First-principles data

| Formula | Method | Remark | Result |
|---|---|---|---|
| gas-phase reaction [LaPh3]2 → 2 LaPh3 | r2SCAN-D4//PBE0-D3(BJ) | not checked against measurements | heat of dissociation at 298 K 246.4 kJ/mol |
| gas-phase reaction [InMe2I]2 → 2 InMe2I | PBE0-D3(BJ) | - | heat of dissociation at 298 K 114.8 kJ/mol; reaction entropy at 298 K and 1 bar 182 J/(mol K) |
| gas-phase reaction [BMe2Cl]2 → 2 BMe2Cl | r2SCAN-D4//PBE0-D3(BJ) | not checked against measurements; the dimer is a loose pair | heat of dissociation at 298 K 11.6 kJ/mol |
| gas-phase reaction Ru3(CO)12 → 3 Ru(CO)4 | rev-vdW-DF2//PBE0-D3(BJ) | not checked against measurements | 298 K dissociation enthalpy 342.7 kJ/mol |
| gas-phase reaction Co2Cl4 → 2 CoCl2 | r2SCAN-D4//PBE0-D3(BJ) | not checked against measurements; a ground state's spin is unsure | 298 K dissociation enthalpy 126.3 kJ/mol |
| the gas-phase reaction [Mg(NEt2)2]2 → 2 Mg(NEt2)2 | r2SCAN-D4//PBE0-D3(BJ) | not checked against measurements | heat of dissociation at 298 K 224.6 kJ/mol |
| gas-phase reaction [GaCl2(NMe2)]2 → 2 GaCl2(NMe2) | PBE0-D3(BJ) | not checked against measurements | heat of dissociation at 298 K 232.6 kJ/mol; reaction entropy at 298 K and 1 bar 221 J/(mol K) |
| the gas-phase reaction [Be(OiPr)2]2 → 2 Be(OiPr)2 | PBE0-D3(BJ) | not checked against measurements | heat of dissociation at 298 K 245.6 kJ/mol; reaction entropy at 298 K and 1 bar 240 J/(mol K) |
| gas-phase reaction [AlMe2Et]2 → 2 AlMe2Et | r2SCAN-D4//PBE0-D3(BJ) | - | heat of dissociation at 298 K 99.7 kJ/mol |
| gas-phase reaction [BH2(OMe)]2 → 2 BH2(OMe) | ωB97M(2)//PBE0-D3(BJ) | not checked against measurements | heat of dissociation at 298 K 45.0 kJ/mol |
| gas-phase reaction [BCl2Br]2 → 2 BCl2Br | CCSD(T)//PBE0-D3(BJ) | not checked against measurements; the dimer is a loose pair | heat of dissociation at 298 K 9.3 kJ/mol |
| the gas-phase reaction [ZnMe(OEt)]2 → 2 ZnMe(OEt) | ωB97M-V//PBE0-D3(BJ) | not checked against measurements | heat of dissociation at 298 K 154.1 kJ/mol; free energy change ΔG for the reaction at 298 K, 1 bar 99 kJ/mol; free energy change ΔG for the reaction at 500 K, 1 bar 59 kJ/mol; free energy change ΔG for the reaction at 700 K, 1 bar 19 kJ/mol |
| gas-phase reaction [ZnCl2]2 → 2 ZnCl2 | ωB97M(2)//PBE0-D3(BJ) | not checked against measurements | heat of dissociation at 298 K 85.1 kJ/mol |
| gas-phase reaction [ZnCl(OMe)]2 → 2 ZnCl(OMe) | r2SCAN-D4//PBE0-D3(BJ) | not checked against measurements | heat of dissociation at 298 K 184.8 kJ/mol |
| the gas-phase reaction [Li(NEt2)]2 → 2 Li(NEt2) | PBE0-D3(BJ) | not checked against measurements | heat of dissociation at 298 K 218.9 kJ/mol; reaction entropy at 298 K and 1 bar 171 J/(mol K) |
| gas-phase reaction [SrH2]2 → 2 SrH2 | r2SCAN-D4//PBE0-D3(BJ) | not checked against measurements | heat of dissociation at 298 K 243.7 kJ/mol |
| gas-phase reaction [Sn(NH2)2]2 → 2 Sn(NH2)2 | ωB97M-V//PBE0-D3(BJ) | not checked against measurements | heat of dissociation at 298 K 137.4 kJ/mol; free energy change ΔG for the reaction at 298 K, 1 bar 79 kJ/mol; free energy change ΔG for the reaction at 500 K, 1 bar 38 kJ/mol; free energy change ΔG for the reaction at 700 K, 1 bar -2 kJ/mol |
| gas-phase reaction [Ca(NEt2)2]2 → 2 Ca(NEt2)2 | ωB97M-V//PBE0-D3(BJ) | not checked against measurements | heat of dissociation at 298 K 233.9 kJ/mol; free energy change ΔG for the reaction at 298 K, 1 bar 164 kJ/mol; free energy change ΔG for the reaction at 500 K, 1 bar 118 kJ/mol; free energy change ΔG for the reaction at 700 K, 1 bar 73 kJ/mol |
| gas-phase reaction [ZnClI]2 → 2 ZnClI | CCSD(T)//PBE0-D3(BJ) | not checked against measurements | heat of dissociation at 298 K 93.8 kJ/mol |
| gas-phase reaction [InCl2(OEt)]2 → 2 InCl2(OEt) | ωB97M(2)//PBE0-D3(BJ) | not checked against measurements | heat of dissociation at 298 K 247.9 kJ/mol |
| the gas-phase reaction [ZrH4]2 → 2 ZrH4 | CCSD(T)//PBE0-D3(BJ) | not checked against measurements | heat of dissociation at 298 K 185.6 kJ/mol |
| gas-phase reaction Al2(CH3CH2CH2CH2)2(CH3)4 → 2 Al(CH3CH2CH2CH2)(CH3)2 | ωB97M-V//PBE0-D3(BJ) | not checked against measurements | 298 K dissociation enthalpy 81.8 kJ/mol |
| gas-phase reaction [AlMe2(OtBu)]2 → 2 AlMe2(OtBu) | ωB97M(2)//PBE0-D3(BJ) | not checked against measurements | heat of dissociation at 298 K 256.3 kJ/mol |
| gas-phase reaction [GaMe3]2 → 2 GaMe3 | ωB97M-V//PBE0-D3(BJ) | - | heat of dissociation at 298 K 23.0 kJ/mol; free energy change ΔG for the reaction at 298 K, 1 bar -34 kJ/mol; free energy change ΔG for the reaction at 500 K, 1 bar -71 kJ/mol; free energy change ΔG for the reaction at 700 K, 1 bar -105 kJ/mol |